Calculated properties

We ran MVS on CeSH (P63/mmc) and found that its net magnetic moment μ is 0.3 μ_B/atom.
We ran DFT-HSE06 on hcp Hf (-0.5% (10-10) biaxial strain) and found that its min. optical phonon freq. at Γ (imag. as negative) is 66.20 cm^-1.
We ran PET-MAD-S 1.6+D3(BJ) (machine-learned potential) on TaRuBi (F-43m) and found that its volume per atom is 20 Å³/atom.
We ran SevenNet-l3i5 (machine-learned potential) on NaLaTi2O6 (R3) and found that its incompressibility is 124 GPa.
We ran DFT (LDA) on LiZrRhSn (F-43m) (-1.5% biaxial strain in the (001) plane) and found that its volume per atom is 16 Å³/atom.
When SrPtCuZn (R3m) is calculated with DFT-r2SCAN, the volume per atom is 21 Å³/atom.
We ran DFT-HSE06 on SnGeSi4 (P3m1) (at 4 GPa) and found that its calculated band gap Eg is 0.6 eV.
We ran DFT-r2SCAN on MgZn4SSe4 (I-4m2) (-2% uniaxial strain along [001]) and found that its volume per atom is 23 Å³/atom.